Computed values

| crystal | symmetry | case | method | remark | result |
|---|---|---|---|---|---|
| ScAlO3 (scandium aluminate) | R3c | neutral H at an interstitial site (H_i), 70-atom cell, chemical potentials of the pure elements | r2SCAN+D3(BJ)-ATM | doubtful: it includes the strain energy of another functional's geometry | E_f 3.55 eV |
| TaWMoN3 | P3m1 | Cl at the N position (ClN) (next to 3 Mo and 3 Ta), site fraction 1/12 | PBE | - | substitutional energy 3.78 eV |
| Sb4SSe3Te2 | Cm | - | r2SCAN+D3(BJ) | - | atomic volume 28.3 Å^3/atom |
| RhCuAl4 | I422 | (100) surface, film thickness 11.9 Å | PBE | - | density of states within about 0.2 eV of the Fermi energy 0.448 states/eV per atom |